Computed values

According to HSE06 on r2SCAN geometries, an O atom (bonded to 2 In and 1 Zn; 2.80 Å from the defect) at an O vacancy (charge +2; the missing O was bonded to 3 In; nearest metals In at 2.3 Å, In at 2.5 Å, In at 2.7 Å, In at 3.2 Å and Ga at 3.5 Å) in amorphous InGaZnO<sub>4</sub> cooled from the melt at 270 K/ps (remark: such values missed their lab check; a learned potential made the glass) has a quadrupole coupling C_Q of ¹⁷O of 3.33 MHz.